Computed values

InB₅N₆ in No. 156
functional: r2SCAN meta-GGA
density of states within about 0.4 eV of the Fermi level: 0.132 states/eV per atom

In₂AlN₂As in No. 6, (010) biaxial strain, ε = +1.6%
functional: revPBE
density of states within about 0.4 eV of the Fermi level: 0.152 states/eV per atom

Ti3CN2 in Fmmm
functional: DFT (PBEsol)
density of states within about 0.4 eV of the Fermi level: 0.331 states/eV per atom
energy relative to the Cmmm order: 2.611 meV/atom

AgPb₄Se₄S₄ in No. 160
functional: r2SCAN meta-GGA
density of states within about 0.4 eV of the Fermi level: 0.401 states/eV per atom

FeCo3Pd2 in P3m1
functional: DFT-LDA
density of states within about 0.4 eV of the Fermi level: 1.144 states/eV per atom
spin polarisation near the Fermi level: -34.04 %
largest spin moment on one atom: 2.743 μB

Co4GeSi3 in P21, +1.5% uniaxial strain along [001]
functional: DFT-LDA
density of states within about 0.4 eV of the Fermi level: 0.376 states/eV per atom

MgAu₂P in No. 62, lattice fixed to that of MgNi₂P
functional: DFT (PBEsol)
density of states within about 0.4 eV of the Fermi level: 0.280 states/eV per atom

cobalt monoxide in No. 166
functional: DFT-LDA
density of states within about 0.4 eV of the Fermi level: 0.992 states/eV per atom
largest spin moment on one atom: 2.296 μB
experiment: CoO (rock salt, Fm-3m): ordered moment 3.8 μB (for Co)